DFT results

ωB97M-V/SMD//B3LYP-D4 with 12 explicit outer waters run on the aqueous half-reaction [MoO2F2(OH)(H2O)]⁻ + e⁻ ⇌ [MoOF2(OH)3]²⁻ (remark: the method's mean absolute error on like measurements is 0.19 V) finished: standard reduction potential vs SHE = 0.03 V
LAK ΔSCF on r2SCAN geometries run on amorphous InGaZnO4 of low density (5.24 g/cm³), metal atom (of those within 4 Å) whose 1s level changes most at interstitial H (charge +1) (remark: not checked against measurements; a learned potential made the glass; some sites aren't minima in HSE06) finished: scatter (1σ) of the core-level Ga 2p binding-energy shift (over 11 sites where that is Ga) = 0.24 eV
PBEsol on HSE06 geometries run on alpha-quartz SiO2 (P3221), Ag on Si's site, charge -2, spin 1/2, about C2 symmetry, nucleus: O with 2 Si at 1.59 to 1.64 Å, 4.67 Å from the atom with the most spin, mean of 2 alike finished: isotropic ¹⁷O hyperfine coupling a = -5.05 MHz, axial ¹⁷O hyperfine coupling b (A∥ = a + 2b) = -0.78 MHz, quadrupole coupling eQVzz/h of ¹⁷O = -5.01 MHz, net spin on the atom (in its Voronoi cell) = 0.005 electrons
rev-vdW-DF2 run on AlH adsorbed on Rh(111) finished: net Bader charge on the adsorbate = 1.22 e, work function change on adsorption (one adsorbate per 1.01 nm²) = -0.03 eV, highest harmonic wavenumber of the adsorbate = 1863 cm-1
r2SCAN+rVV10 run on lanthanum- and yttrium-doped Pca2_1 HfO₂ with the two dopants on 6.25% and 6.25% of the cation sites respectively and 3.12% of the O sites vacant for charge compensation, relaxed lattice parameters and positions (zero stress), one Hf₂₈La₂Y₂O₆₂ SQS, no configurational averaging (remark: not checked against measurements) finished: Hill bulk modulus = 216 GPa, Hill shear modulus = 90 GPa
r2SCAN meta-GGA run on amorphous ZrO₂ layer between TiN(001) electrodes, interface number 1 (remark: one small model of the interface; the same calculation in HSE06 failed its lab check) finished: electron barrier from the Fermi level to the oxide's CBM = 0.75 eV
ωB97M-V without VV10//ωB97X-D3(BJ) run on gaseous SnMe3I, name: iodotrimethyltin finished: dipole moment = 3.07 D
PBE0-D3(BJ)//ωB97X-D3(BJ) run on gaseous GeBr⁻, triplet, anion of: bromogermylidyne radical (remark: the singlet is spin-contaminated, so the true gap is probably about twice this) finished: electronic energy of the singlet relative to the triplet = 0.25 eV